Simulation summary

1. Ca₂RuTaO₆ in C2/m: DFT (r2SCAN) ρ 6.371 g/cm³, average nearest-neighbor distance 2.058 Å, lattice parameter a 9.509 Å, unit-cell edge length b 5.547 Å, c 5.571 Å, β (conventional cell) 125.6 deg
2. ordered Sn₀.₅Ge₀.₅S₀.₅Se₀.₅ in Pm, under +1.5% shear between [100] and [001]: evGW@r²SCAN calculated min. direct gap 1.053 eV
3. CsMg2Hg2As3 in Pmmm: PET-MAD-S 1.6 (machine-learned potential) (remark: without LO-TO splitting) highest Γ-point phonon frequency 262 cm-1
4. MnSnSe₄ in P2/m, spin spiral, turn angle 90°: rVV10 electronic DOS in a window of about ±0.4 eV centered on the Fermi energy 0.389 states/eV per atom, maximum site-projected spin moment 2.821 μB
5. Mn₂C in I4/mcm, keeping the Mn₂B lattice: DFT-LDA net magnetic moment μ 0.28 μB per atom
6. Ti7Sn in I4/mmm: DFT (PBEsol) E_form -0.11 eV/atom
7. Ba₂SrWO₆ in C2/m, biaxial ε∥ = +2.25%, (010) plane: PET-OMAD-S (machine-learned potential) volume 16.0 Å³/atom
8. AgCdAlTe₃ in Cm: hybrid DFT (HSE06) me* 0.13 m₀
9. K3RbPbP2 in R3m: WC calculated band gap Eg 0.00 eV
10. ZrSn2S2Se4 in Cm, at 4 GPa: r²SCAN+D3(BJ) volume 22.9 Å³/atom
11. Mg2RhAl3 in R-3m, at 15 GPa: hybrid DFT (HSE06) electronic DOS in a window of about ±0.2 eV centered on the Fermi energy 0.250 states/eV per atom
12. V₂MoSn in Ama2, biaxial ε∥ = -1.5%, (010) plane: DFT (r2SCAN) distance from Sn to its farthest first-shell neighbor 2.853 Å, strain perpendicular to the (010) plane 1.503 %
13. Ba₂SrY₃Ag₃Al₃ in Imm2: HSE12 volume 28.6 Å³/atom
14. CaHgAs in P6₃/mmc: RPA@r²SCAN (remark: doubtful: it includes the strain energy of another functional's geometry) E_form -0.52 eV/atom
15. ZrRuFeAl in F4̄3m: DFT (PBEsol) electronic DOS in a window of about ±0.2 eV centered on the Fermi energy 0.977 states/eV per atom, ⟨vF⟩ 2.570 10⁵ m/s, spin polarization near EF -54.17 %, G_Hill 88.00 GPa, Young's modulus (Voigt–Reuss–Hill average) 228.0 GPa, C11 300.4 GPa
16. ZrMo₂O₈ in C2/m: HSE06+D3(BJ) calculated min. direct gap 4.454 eV
17. SiO₂ in P6₂22: DFT (PBEsol) (remark: doubtful) hole effective mass mh* harmonically averaged over directions 2.764 m₀
18. CaSc₂O₄ in Fd3̄m: MACE-MPA-0+D3(BJ) (machine-learned potential) lowest zone-center optical phonon frequency (negative if imaginary) 146.9 cm-1
19. CsCl-type RhAl, biaxial ε∥ = +1%, (110) plane: DFT (PBEsol) electronic DOS in a window of about ±0.2 eV centered on the Fermi energy 0.323 states/eV per atom, ⟨vF⟩ 5.121 10⁵ m/s, total energy per atom referenced to zero strain 2.881 meV atom⁻¹, mean in-plane stress (negative in compression) 3.544 GPa
20. ordered Cs₀.₅Na₀.₅O₄Br₀.₅Cl₀.₅ in R3m: DFT-LDA calculated min. direct gap 3.004 eV
21. CaZn in Pm3̄m: TM volume 23.9 Å³/atom
22. LaLuSi2 in Amm2: DFT-LDA electronic DOS in a window of about ±0.2 eV centered on the Fermi energy 0.714 states/eV per atom, ⟨vF⟩ 3.171 10⁵ m/s
23. AgGa₄AlSe₈ in P4̄2m, keeping the AgIn₄AlSe₈ lattice: MACE-MPA-0+D3(BJ) (machine-learned potential) C44 17.84 GPa, Poisson's ratio (Hill) 0.162, longitudinal sound speed in the polycrystalline material 2.934 km/s, vt (polycrystal) 1.864 km/s, Debye temperature (elastic) 201.9 K
24. HgGeTe in P3m1: DFT-LDA volume 24.6 Å³/atom
25. Cu8Ga in I4/mmm, -1% uniaxial strain along [001]: DFT (r2SCAN) electronic DOS in a window of about ±0.2 eV centered on the Fermi energy 0.311 states/eV per atom, total energy per atom referenced to zero strain 0.174 meV atom⁻¹, uniaxial normal stress (compression negative) -0.405 GPa
26. K₂N₂Cl in C2/m, +1.5% uniaxial strain parallel to [100]: DFT-LDA electronic DOS in a window of about ±0.2 eV centered on the Fermi energy 0.485 states/eV per atom, total energy per atom referenced to zero strain 0.297 meV atom⁻¹, uniaxial normal stress (compression negative) 0.257 GPa
27. Ta4Pt5Pd in P4/mmm: optB88-vdW electronic DOS in a window of about ±0.2 eV centered on the Fermi energy 0.700 states/eV per atom
28. Cu2HfSSe2 in C2/m: DFT-LDA calculated band gap Eg 0.62 eV
29. B₂NAs, free-standing 2D crystal: DFT (r2SCAN) valence band maximum below the vacuum level 5.40 eV
30. CrMoP2 in P-3m1: RPA@r²SCAN E − E(P6̄m2 order, 12% unlike pairs) -3.720 meV atom⁻¹
31. Sr₂MoCdO₆ in Fm3̄m: hybrid DFT (HSE06) calculated min. direct gap 3.733 eV
32. Fe₆Co₂Pt₃Ni in Amm2: SevenNet-l3i5 (machine-learned potential) lowest zone-center optical phonon frequency (negative if imaginary) 34.33 cm-1